r²SCAN predicts that CaZrN2 (space group R-3m, #166) has a density of 4.98 g/cm³, an energy above competing phases of -158 meV/atom and a cohesive energy of 6.10 eV/atom.
r²SCAN predicts that Ti6BN3 (space group P21/m, #11) has a density of 4.96 g/cm³, an energy above competing phases of 98 meV/atom, a cohesive energy of 6.23 eV/atom and a states at Fermi level of 0.51 per eV per atom.
PBEsol predicts that LaMgPd (space group P-62m, #189) has a density of 6.45 g/cm³, an energy above competing phases of -14 meV/atom and a states at Fermi level of 0.72 per eV per atom.
LDA gives Nb5Cu4Si4 (space group I4/m, #87) a density of 7.70 g/cm³, an energy above competing phases of -14 meV/atom and a states at Fermi level of 0.30 per eV per atom.
Experimentally, Eu (bcc, Im-3m) has a density of 5243 kg/m³ (293 K) and a cohesive energy of 43 kcal/mol (atomization enthalpy at 298 K). r2SCAN+rVV10 predicts that europium (space group Cmme, #67) has a density of 6.05 g/cm³, a cohesive energy of 2.40 eV/atom and a states at Fermi level of 0.641 per eV per atom.
r²SCAN gives InO (space group I4/mmm) a density of 5.97 g/cm³, an energy above competing phases of -5 meV/atom and a cohesive energy of 4.17 eV/atom.
r²SCAN gives orthorhombic Sr2ScGaO5 a density of 4.82 g/cm³, an energy above competing phases of -29 meV/atom and a cohesive energy of 5.82 eV/atom.
r²SCAN gives Er9Ni18Al27N (space group P-6m2) (no spin) a density of 6.58 g/cm³ and a states at Fermi level of 0.37 per eV per atom.
r²SCAN predicts that NbSi (space group Pnma, #62) has a density of 6.54 g/cm³, an energy above competing phases of 59 meV/atom, a cohesive energy of 6.13 eV/atom and a states at Fermi level of 0.54 per eV per atom.
r²SCAN predicts that Ba2Sr(PO4)2 (space group R-3m, #166) has a density of 4.97 g/cm³, an energy above competing phases of 9 meV/atom and a cohesive energy of 5.87 eV/atom.
r²SCAN predicts that zircon-type cerium(IV) silicate has a density of 5.06 g/cm³, an energy above competing phases of 22 meV/atom and a cohesive energy of 6.68 eV/atom.
r²SCAN predicts that Nd2TeS2 (space group P-3m1) has a density of 5.47 g/cm³ and an energy above competing phases of -15 meV/atom.
r2SCAN+rVV10 predicts that In36RhTe17Se18 (space group P3m1, #156) has a density of 5.70 g/cm³, an energy above competing phases of 62 meV/atom, a cohesive energy of 3.16 eV/atom and a states at Fermi level of 0.12 per eV per atom.
r2SCAN+rVV10 predicts that Sc5Se4 (space group I4/m, #87) has a density of 4.35 g/cm³, an energy above competing phases of 139 meV/atom, a cohesive energy of 5.06 eV/atom and a states at Fermi level of 0.68 per eV per atom.
r²SCAN predicts that Ca8In3 (space group P-1, #2) has a density of 3.01 g/cm³, a cohesive energy of 2.60 eV/atom and a states at Fermi level of 0.32 per eV per atom.
r²SCAN predicts that Ruddlesden–Popper Sr3Ti2O7 (space group I4/mmm) has a density of 5.05 g/cm³, an energy above competing phases of -2 meV/atom and a cohesive energy of 6.28 eV/atom.
r²SCAN predicts that Sr2AgScO4 (space group P4/mmm, #123) has a density of 4.84 g/cm³, an energy above competing phases of 74 meV/atom and a cohesive energy of 5.41 eV/atom.
Experimentally, Cu2CdSnS4 (tetragonal, I-42m) has a density of 4.77 g/cm³ (calculated from X-ray cell). r²SCAN predicts that wurtz-stannite copper cadmium tin sulfide has a density of 4.76 g/cm³, an energy above competing phases of 9 meV/atom and a cohesive energy of 3.52 eV/atom.
r2SCAN+rVV10 gives Mg4Hg11TiSe16 (space group I-42m, #121) a density of 6.67 g/cm³, an energy above competing phases of 86 meV/atom, a cohesive energy of 2.55 eV/atom and a states at Fermi level of 0.13 per eV per atom.
r²SCAN predicts that BaSi6ON8 (space group Imm2) has a density of 3.77 g/cm³, an energy above competing phases of -9 meV/atom and a cohesive energy of 5.99 eV/atom.
r²SCAN gives Nb4SiC2 (space group Cmcm, #63) a density of 7.37 g/cm³, an energy above competing phases of 51 meV/atom, a cohesive energy of 7.18 eV/atom and a states at Fermi level of 0.36 per eV per atom.
r2SCAN+rVV10 predicts that Sr3SnO5 (space group I4/mcm, #140) has a density of 5.44 g/cm³, an energy above competing phases of 182 meV/atom and a cohesive energy of 5.22 eV/atom.
r²SCAN predicts that CsCu5S3 (space group Pmma, #51) has a density of 5.39 g/cm³, an energy above competing phases of 11 meV/atom and a cohesive energy of 3.70 eV/atom.
r²SCAN predicts that rubidium ozonide (space group P21, #4) has a density of 3.14 g/cm³, an energy above competing phases of 51 meV/atom and a cohesive energy of 2.95 eV/atom.